Computed values

YInSe3 (R3c), (11-20) surface, 14.1 Å film | TASK | calculated E_g^dir 1.684 eV